DFT results

| Compound | Symmetry | Functional | Result |
|---|---|---|---|
| triclinic Cu3Pt5 | #1 | r²SCAN | interband ε2 (3 eV) 12; interband ε2 (5 eV) 5.1 |
| Cs2LiPuI6 | C2/m | HSE06 | theoretical least direct gap 3.12 eV |
| cubic Ni6Zn2Zr3 | #229 | r²SCAN | volume 14.1 Å³/atom |
| tetragonal AlHf2W | #123 | r²SCAN | states at the Fermi level per eV per atom of its element (Hf 5d) 0.40; states at the Fermi level per eV per atom of its element (W 5d) 0.65; states at the Fermi level per eV per atom of its element (Al 3p) 0.27 |
| monoclinic Au2Ba2Zn3 | #12 | r²SCAN | field gradient Vzz (Ba) -14.7 ×10²¹ V/m²; field gradient's asymmetry (Ba) 0.56; quadrupole coupling size (Ba) 84.2 MHz; highest NQR line (Ba) 44.2 MHz |
| rhombohedral K4O8RuSc3 | #166 | r²SCAN | net moment 0.00 μB/atom |
| Li4MnI6F | F-43m | r2SCAN+U+rVV10 | magnetisation 0.12 T; spin polarisation at Fermi level 98 % |
| monoclinic CrK2ScSe4 | #10 | r2SCAN+rVV10 | nearest neighbours (Cr–Se) 2.61 Å; nearest neighbours (Sc–Se) 2.70 Å; nearest neighbours (K–Se) 3.17 Å |
| K4YNp3S8 | R-3m | r2SCAN+rVV10 | sizes of spin moments (with spin-orbit coupling, Np) 3.51 μB; net spin moment (with spin-orbit coupling) 11.63 μB per formula unit |
| SI2O6 | C2/c | r2SCAN+rVV10 | electron mass (along b) 0.49 m_e; electron mass (at 7° from a) 0.69 m_e; electron mass (at 7° from the normal to the ab plane) 4.7 m_e |
| tetragonal AuGa6Sr | #123 | r²SCAN | unscreened plasma energy of free electrons 5.67 eV; least unscreened plasma energy over polarisations 3.72 eV; lowest plasmon 13.62 eV; plasmonic quality −ε1/ε2 at 633 nm 0.12; sunlight absorbed by an opaque piece 35 %; daylight through a 10 nm film 22 % |
| LiAg4Cl5 | P3m1 | HSE06 | theoretical band gap 2.50 eV |
| BaIr2Ga2 | I4/mmm | r²SCAN | mean Bader basin volume (Ba) 24.1 Å³; mean Bader basin volume (Ir) 23.1 Å³; mean Bader basin volume (Ga) 16.2 Å³ |
| monoclinic Bi2CoO6Rh | #14 | r2SCAN+U | mean Bader basin volume (Bi) 16.5 Å³; mean Bader basin volume (Co) 9.1 Å³; mean Bader basin volume (Rh) 10.9 Å³; mean Bader basin volume (O) 11.6 Å³ |
| Ni9RuAl2 | P4/mmm | r²SCAN | unscreened plasma energy of free electrons 4.36 eV; least unscreened plasma energy over polarisations 4.07 eV; lowest plasmon 15.38 eV; plasmonic quality −ε1/ε2 at 633 nm 0.49; sunlight absorbed by an opaque piece 33 %; daylight through a 10 nm film 17 % |
| orthorhombic Ge2Th | #65 | r²SCAN | electrons per atom (filled shells, Th 6d) 2.8; band centre from the Fermi level (filled shells, Th 6d) -2.89 eV; electrons per atom (filled shells, Th 5f) 0.5; band centre from the Fermi level (filled shells, Th 5f) -1.62 eV; electrons per atom (filled shells, Ge 4s) 1.3; band centre from the Fermi level (filled shells, Ge 4s) -8.32 eV |
| tetragonal CuPt4Sb3Y2 | #115 | r²SCAN | permittivity at 633 nm (ε1) 2.3; permittivity at 633 nm (ε2) 12 |
| monoclinic Au4Mg7Sr3 | #12 | r²SCAN | mean Bader charge (Sr) 1.33 e; mean Bader charge (Mg) 1.13 e; mean Bader charge (Au) -2.97 e |
| KLu(SeO4)2 | R-3 | r²SCAN | electron mass (in the ab plane) 0.57 m_e; electron mass (along c) 0.63 m_e |
| orthorhombic Cu5NiZn6 | #71 | r²SCAN | colour CIELAB (L*) 88; colour CIELAB (a*) -6; colour CIELAB (b*) 32; colour CIELAB (C*) 32 |
| orthorhombic GePd3 | #63 | r²SCAN | mean Bader charge (Pd) -0.19 e; mean Bader charge (Ge) 0.56 e |
| tetragonal Cu4S3Tl | #123 | r²SCAN | electrons per atom (filled shells, Tl 6s) 1.9; band centre from the Fermi level (filled shells, Tl 6s) -5.08 eV; electrons per atom (filled shells, Tl 6p) 0.9; electrons per atom (filled shells, Cu 3d) 9.7; band centre from the Fermi level (filled shells, Cu 3d) -2.42 eV; electrons per atom (filled shells, S 3p) 4.9 |
| Ca2HfZrAs4 | P2/m | r²SCAN | field gradient Vzz (Hf) -4.75 ×10²¹ V/m²; field gradient's asymmetry (Hf) 0.07; quadrupole coupling size (Hf) 387 MHz; highest NQR line (Hf) 82.9 MHz; field gradient Vzz (Zr) -2.03 ×10²¹ V/m²; field gradient's asymmetry (Zr) 0.04 |
| orthorhombic KNpO5Sr2 | #71 | r2SCAN+U | mean Bader basin volume (K) 22.0 Å³; mean Bader basin volume (Sr) 18.1 Å³; mean Bader basin volume (Np) 14.8 Å³; mean Bader basin volume (O) 17.4 Å³ |